Calculated properties

* Mo2SiGe3 [Cm]: WC (remark: doubtful: the average over energy may be far from the value at the Fermi level itself, and can even change the other way) density of states N(E) averaged over approximately EF ± 0.2 eV 0.176 states/eV per atom
* C₅H₃ClN₂O₂ [P1], at a pressure of 6 GPa: DSH calculated VBM–CBM gap 4.39 eV
* Ti3W2V [P4/mmm]: HSE (remark: not the ground state; doubtful: it relaxed to a cell whose proportions differ from the given one's by over 8%) lowest Γ-point phonon frequency excluding acoustic modes (imaginary reported as negative) 65.72 cm-1
* Bi2 Se5 [Fdd2]: optB88-vdW (remark: doubtful: it includes the strain energy of another functional's geometry) ΔHf -0.11 eV per atom